First-principles data

When the gas-phase dissociative electron attachment e⁻ + InCl2(SMe) → InCl2⁻ + SMe is calculated with PBE0-D3(BJ)//ωB97X-D3(BJ) (remark: not checked against measurements), the thermochemical onset at 0 K is -0.50 eV.

When the gas-phase dissociative ionization e⁻ + W(O)Me → WO⁺ + CH3 + 2 e⁻ is calculated with CCSD(T)//ωB97X-D3(BJ) (remark: not checked against measurements), the thermochemical onset at 0 K is 10.49 eV.

We ran ωB97M-V//ωB97X-D3(BJ) on the appearance of N⁺ from gaseous ClCN under electron impact (co-products: CCl + 2 e⁻) (parent molecule: cyanogen chloride) and found that its thermochemical onset at 0 K is 22.44 eV.

We ran ωB97M-V//ωB97X-D3(BJ) on the gas-phase ion-pair formation e⁻ + BMe2(NHMe) → BMe(NHMe)⁺ + CH3⁻ + e⁻ (remark: not checked against measurements) and found that its thermochemical onset at 0 K is 10.14 eV.

We ran CCSD(T)//ωB97X-D3(BJ) on the gas-phase dissociative electron attachment e⁻ + Nb(NtBu)H3 → NbH3 + NtBu⁻ (remark: not checked against measurements; some of this molecule's thresholds have a large triples correction; a structure keeps a stray imaginary mode) and found that its thermochemical onset at 0 K is 6.01 eV.

We ran B2GP-PLYP-D3(BJ)//ωB97X-D3(BJ) on CF2⁺ formation from gas-phase CF3 (e⁻ + CF3 → CF2⁺ + F + 2e⁻) (remark: not checked against measurements) and found that its thermochemical onset at 0 K is 14.91 eV.

We ran PBE0-D3(BJ)//ωB97X-D3(BJ) on the gas-phase ion-pair formation e⁻ + BH(NMe2)2 → B(NMe2)2⁺ + H⁻ + e⁻ (remark: not checked against measurements) and found that its thermochemical onset at 0 K is 8.74 eV.

When Br atom elimination from YBr2(NH2) upon gas-phase electron capture to leave the YBr(NH2)⁻ anion is calculated with CCSD(T)//ωB97X-D3(BJ) (remark: not checked against measurements), the thermochemical onset at 0 K is 3.43 eV.

When the gas-phase dissociative ionization e⁻ + SnMe3(NHMe) → SnMe3 + NHMe⁺ (rearranged) + 2 e⁻ is calculated with B2GP-PLYP-D3(BJ)//ωB97X-D3(BJ) (remark: not checked against measurements), the thermochemical onset at 0 K is 8.93 eV.

When the gas-phase ion-pair formation e⁻ + MoCp → Mo⁺ + Cp⁻ + e⁻ is calculated with ωB97M-V//ωB97X-D3(BJ) (remark: not checked against measurements), the thermochemical onset at 0 K is 7.51 eV.

We ran r²SCAN-D4//ωB97X-D3(BJ) on the gas-phase dissociative electron attachment e⁻ + RuCp(CO)2 → Ru(CO)2⁻ + Cp (remark: not checked against measurements) and found that its thermochemical onset at 0 K is 2.53 eV.

When the appearance of Br⁺ from gaseous SbClBr under electron impact (co-products: SbCl + 2 e⁻) is calculated with ωB97M-V//ωB97X-D3(BJ) (remark: not checked against measurements), the thermochemical onset at 0 K is 14.32 eV.

We ran PBE0-D3(BJ)//ωB97X-D3(BJ) on the gas-phase dissociative electron attachment e⁻ + BCl2(OMe) → BCl(OMe)⁻ + Cl (remark: not checked against measurements) and found that its thermochemical onset at 0 K is 4.32 eV.

When the gas-phase dissociative ionization e⁻ + GaH3(NCMe) → GaH2(NCMe) + H⁺ + 2 e⁻ (NCMe: acetonitrile) is calculated with PBE0-D3(BJ)//ωB97X-D3(BJ) (remark: not checked against measurements), the thermochemical onset at 0 K is 16.97 eV.

We ran B2GP-PLYP-D3(BJ)//ωB97X-D3(BJ) on the gas-phase dissociative electron attachment e⁻ + VMe2 → VMe⁻ + CH3 (remark: not checked against measurements) and found that its thermochemical onset at 0 K is 1.78 eV.

When NCO⁻ formation from gaseous Hf(NCO)4 by electron-induced ion-pair dissociation, leaving Hf(NCO)3⁺ is calculated with r²SCAN-D4//ωB97X-D3(BJ) (remark: not checked against measurements), the thermochemical onset at 0 K is 9.28 eV.